Calculated properties

| Compound | Symmetry | Theory | V/N [Å^3/atom] |
|---|---|---|---|
| zinc-blende MgSe | F-43m | r2SCAN | 26.3 |